Computed values

surface reaction Al(N(CH3)2)F(ads) → Al(N(CH3)2)(ads) + F(ads) on CoAl(110) with Al/Co termination
functional: rev-vdW-DF2
Al-F separation at the saddle point for the dissociating bond: 2.73 Å
rigid-slab imaginary frequency at the first-order saddle point, given as a positive number: 121 cm^-1
total net Bader charge of the adsorbed species in the TS geometry: 0.07 e
ZPE correction to Ea,fwd: -0.04 eV

the reaction COOH* → CO2* + H* on Si-terminated Mo5Si3(110)
functional: rev-vdW-DF2
O-H separation at the saddle point for the dissociating bond: 1.47 Å
rigid-slab imaginary frequency at the first-order saddle point, given as a positive number: 1109 cm^-1
total net Bader charge of the adsorbed species in the TS geometry: -1.03 e
ZPE correction to Ea,fwd: -0.19 eV

cubic ZnS in F-43m, 1/2[1-10](111) slip, shuffle plane, n-type with a carrier density of 10×10²⁰ cm⁻³
functional: LDA on r²SCAN geometries
remark: not checked against measurements
γ_usf with in-plane atomic positions held fixed and relaxation along the plane normal: 816 mJ/m²

zinc-blende AlAs in F-43m, interstitial W, with the pure elements as reservoirs
functional: HSE
remark: a lower state may be missing; a hybrid suits this metal reservoir poorly; not checked against measurements
midgap formation energy: 4.22 eV
most stable charge state with the Fermi level at midgap: 1 e
formation energy E_f of the defect with charge +3 for a Fermi level at the top of the valence band: 2.58 eV
formation energy E_f of the defect with charge +2 for a Fermi level at the top of the valence band: 2.61 eV
formation energy E_f of the defect with charge +1 for a Fermi level at the top of the valence band: 3.18 eV
formation energy E_f of the defect with charge 0 for a Fermi level at the top of the valence band: 4.31 eV